DFT results

BeIn2S4 (Fd-3m)
functional: HSE06 with spin-orbit coupling where it matters, averaged at 300 K, over all directions
average hole effective mass (HSE06): 1.54 mₑ

MgCd₇Te₈ (#216)
functional: r2SCAN+rVV10
frequency of the softest optical mode at the Brillouin-zone center: 27 cm-1
highest phonon frequency: 256 cm-1

Mg2TaN3 (Cmc21)
functional: PBE0
formation energy: -1.14 eV per atom

Ti2BeB3 (Imm2)
functional: DFT-r2SCAN
resistivity ρ at 300 K: 9.2 μΩ-cm

RbZr5N6 (P-3m1)
functional: phonons alone in r2SCAN, at 300 K
electronic mean free path ℓ at room temperature calculated with r²SCAN: 2.6 nm

AgCu3O2 (I4132)
functional: r2SCAN+U
rigidity modulus: 3 GPa
E: 10 GPa

LiBa₃Nb₂O₅(BO₃)₂F (#38)
functional: DFT-r2SCAN
formation energy: -3.06 eV per atom

sulvanite-type copper vanadium telluride (#215), (100) slab
functional: DFT-r2SCAN
surface energy γ: 0.43 J/m2

Ti4Si2N7 (P-3m1), double counting: fixed, kelvin: 600, wavelength: 555
functional: r2SCAN+DMFT at 600 K with no U on the anions and a fixed double counting
paramagnetic gap from the DMFT optics calculation: 0.0 eV
ratio of DMFT to DFT optical spectral weight up to 0.5 eV: 91 %

BeSiP₂ (#115)
functional: HISS
calculated Eg (HISS): 2.01 eV
offset of the lowest direct gap above the band gap calculated with HISS: 0.06 eV

NiGe₂ (nickel digermanide) (#225)
functional: DFT-PBEsol
K0: 124 GPa

ZnMoO₂ (#131)
functional: r2SCAN+U
K0: 137 GPa